Computed values

Calculations on a free-standing Hf₀.₅Zr₀.₅O₂ slab (parent phase: polar orthorhombic Pca21, orientation: (011), cation layers: 8) (polar axis: c, cation order: alternating Hf/Zr planes, in-plane lattice: relaxed, areas: as cut, adsorbates: none, face labels: by as-cut polarization) with r2SCAN+rVV10 (remark: not checked against measurements; the film left that phase as it relaxed, and what it became depends on the search) yield a distance between cation planes 7 and 8, counting from the positively polarised side of 1.093 Å.